gaseous Ir(O)H (name: hydridooxoiridium) was studied in B2GP-PLYP-D3(BJ)//ωB97X-D3(BJ) (remark: not checked against measurements), where its ionization energy without geometry relaxation equals 9.48 eV, its adiabatic ionisation potential (AIP) equals 9.48 eV, its vertical first electron affinity equals 1.80 eV, its adiabatic electron affinity equals 2.04 eV and its VDE (anion) equals 2.19 eV.

Within r2SCAN-D4//ωB97X-D3(BJ), gaseous NbCl (name: niobium monochloride) (remark: not checked against measurements) is found to have an ionization energy without geometry relaxation of 7.38 eV, an adiabatic ionisation potential (AIP) of 7.30 eV and a vertical first electron affinity of 0.78 eV.

Within B2GP-PLYP-D3(BJ)//ωB97X-D3(BJ), gaseous Ta(OMe)3 (name: trimethoxotantalum) (remark: not checked against measurements) is found to have an ionization energy without geometry relaxation of 5.75 eV and an adiabatic ionisation potential (AIP) of 5.66 eV.

gaseous HfCl3(OMe) (name: trichloro(methoxo)hafnium) was studied in CCSD(T)//ωB97X-D3(BJ) (remark: not checked against measurements), where its ionization energy without geometry relaxation equals 11.49 eV, its adiabatic ionisation potential (AIP) equals 10.81 eV, its adiabatic electron affinity equals 0.60 eV and its VDE (anion) equals 2.03 eV.

gaseous SiMe2(nBu) (name: butyldimethylsilicon) was studied in r2SCAN-D4//ωB97X-D3(BJ) (remark: not checked against measurements), where its ionization energy without geometry relaxation equals 7.08 eV, its adiabatic ionisation potential (AIP) equals 5.81 eV, its vertical first electron affinity equals 0.14 eV and its VDE (anion) equals 1.32 eV.

gaseous Te(iPr)F (name: fluoro(isopropyl)tellurium) was studied in r2SCAN-D4//ωB97X-D3(BJ) (remark: not checked against measurements), where its ionization energy without geometry relaxation equals 8.11 eV, its adiabatic ionisation potential (AIP) equals 8.05 eV, its vertical first electron affinity equals 0.35 eV, its adiabatic electron affinity equals 1.12 eV and its VDE (anion) equals 1.94 eV.

Within B2GP-PLYP-D3(BJ)//ωB97X-D3(BJ), gaseous WCp2 (name: bis(cyclopentadienyl)tungsten) (remark: not checked against measurements) is found to have an ionization energy without geometry relaxation of 5.94 eV, an adiabatic ionisation potential (AIP) of 5.86 eV, a vertical first electron affinity of 0.47 eV, an adiabatic electron affinity of 0.56 eV and a VDE (anion) of 0.49 eV.

gaseous YH2(OH) (name: dihydrido(hydroxo)yttrium) was studied in r2SCAN-D4//ωB97X-D3(BJ) (remark: not checked against measurements), where its ionization energy without geometry relaxation equals 8.57 eV, its first adiabatic ionization energy (cation relaxes to a rearranged structure) equals 6.89 eV, its vertical first electron affinity equals 0.57 eV, its adiabatic electron affinity equals 0.78 eV and its VDE (anion) equals 0.86 eV.

gaseous Ti(NH2) (name: amidotitanium) was studied in B2GP-PLYP-D3(BJ)//ωB97X-D3(BJ) (remark: not checked against measurements), where its ionization energy without geometry relaxation equals 6.23 eV, its adiabatic ionisation potential (AIP) equals 6.22 eV, its vertical first electron affinity equals 0.63 eV, its adiabatic electron affinity equals 0.68 eV and its VDE (anion) equals 0.68 eV.

gaseous RuHF3 (name: trifluorohydridoruthenium) was studied in PBE0-D3(BJ)//ωB97X-D3(BJ) (remark: not checked against measurements; a ground state's spin is unsure), where its ionization energy without geometry relaxation equals 10.66 eV, its adiabatic ionisation potential (AIP) equals 10.39 eV, its vertical first electron affinity equals 1.55 eV and its adiabatic electron affinity equals 3.17 eV.

gaseous SnHF2 (name: difluorohydridotin) was studied in PBE0-D3(BJ)//ωB97X-D3(BJ) (remark: not checked against measurements), where its ionization energy without geometry relaxation equals 10.01 eV, its adiabatic ionisation potential (AIP) equals 8.96 eV, its vertical first electron affinity equals 2.37 eV, its adiabatic electron affinity equals 2.92 eV and its VDE (anion) equals 3.25 eV.

Within r2SCAN-D4//ωB97X-D3(BJ), gaseous ZrCl4(NHMe2) (name: tetrachloro(dimethylamine)zirconium) (remark: not checked against measurements) is found to have an ionization energy without geometry relaxation of 10.06 eV, an adiabatic ionisation energy (cation relaxes to weakly associated fragments) of 8.58 eV, a vertical first electron affinity of 0.64 eV, an adiabatic electron affinity of 1.10 eV and a VDE (anion) of 1.40 eV.

gaseous BH3(CO) (name: carbonyltrihydridoboron) was studied in B2GP-PLYP-D3(BJ)//ωB97X-D3(BJ) (remark: not checked against measurements), where its ionization energy without geometry relaxation equals 12.18 eV, its first adiabatic ionization energy (cation relaxes to a rearranged structure) equals 10.49 eV, its adiabatic electron affinity equals 0.09 eV and its VDE (anion) equals 1.25 eV.

Within r2SCAN-D4//ωB97X-D3(BJ), gaseous SiFI3 (name: fluorotriiodosilane) (remark: this method's mean absolute error is over its lab check's limit) is found to have an ionization energy without geometry relaxation of 9.09 eV.

Within CCSD(T)//ωB97X-D3(BJ), gaseous SiH2Et2 (name: diethylsilane) (remark: not checked against measurements) is found to have an ionization energy without geometry relaxation of 10.37 eV and an adiabatic ionisation potential (AIP) of 9.39 eV.

Within PBE0-D3(BJ)//ωB97X-D3(BJ), gaseous Si(NMe2)2(NEtMe) (name: bis(dimethylamido)(ethylmethylamido)silicon) (remark: not checked against measurements) is found to have an ionization energy without geometry relaxation of 6.14 eV, an adiabatic ionisation potential (AIP) of 4.93 eV, a vertical first electron affinity of -0.01 eV, an adiabatic electron affinity of 0.92 eV and a VDE (anion) of 1.66 eV.